Calculated properties

Tl₃TaSe₄ in I-43m by DFT-HSE06 -> calculated bandgap 2.78 eV
Ni₇Ga₈ in Pm-3m by DFT-r2SCAN -> calculated bandgap 0.00 eV
Ca₁₁Te₉Br₄ in C2/m by DFT-HSE06 -> calculated bandgap 2.64 eV
NaNiCoO₄ in P2/m by DFT-r2SCAN -> calculated bandgap 0.34 eV
Cs₂LiAlCl₆ in Fm-3m by DFT-HSE06 -> calculated bandgap 5.39 eV
GaAlSeS₂ in P-3m1 by DFT-HSE06 -> calculated bandgap 2.66 eV
Cs₄Li₃F₇ in P321 by DD-r2SCANH with spin-orbit coupling -> calculated bandgap 10.05 eV
ZnBeTe₂ in Pmc2₁ by DFT-HSE06 -> calculated bandgap 2.41 eV
Ca2Ru3IrSi4 in P42/mcm by DFT-r2SCAN -> calculated bandgap 0.00 eV
2H-LiNbS₂ in P6₃/mmc by DFT-HSE06 -> calculated bandgap 1.25 eV
NaBaSb in P4/nmm by DFT-HSE06 -> calculated bandgap 1.00 eV
Ba₆Sb₄O₉ in P3m1 by DFT-HSE06 -> calculated bandgap 1.51 eV